DFT results

With r2SCAN, we obtain for trigonal Ga₅HfLa₃O₁₄ [P321] a bulk modulus K of 136 GPa. Calculations on monoclinic C₃H₆B₅P₅O₂₀ [P2₁] with HSEsol yield a theoretical electronic band gap of 6.8 eV. With r2SCAN, we obtain for rhombohedral Cu₆Pd [R-3m] a density of 9.62 g/cm3, an E_compound − E_competing phases of 44 meV per atom, an atomisation energy per atom of 3.93 eV per atom and a total DOS at the Fermi energy of 0.29 per eV per atom. With r2SCAN, we obtain for orthorhombic Cs₈HN₂₁O [Pmm2] a self-trapping energy for holes of 1.08 eV and a single-particle level of the hole polaron measured from the VBM of 2.17 eV. With r2SCAN, we obtain for B9C3N8 [C2/m] a cell volume per atom of 9 Å3/atom. Calculations on monoclinic tin(II) tungstate (SnWO₄) [C2/c] with HSE06 yield a theoretical electronic band gap of 3.4 eV. Experimentally, SnWO4 (β, P213) has an optical gap of 2.91 eV (powder, microcubes). With r2SCAN, we obtain for Cu7Ge2 [C2/m] a cell volume per atom of 12 Å3/atom. Calculations on CsRb3Sn4I12 [Im-3] with r²SCAN+rVV10 yield an E_form of -1.0 eV per atom.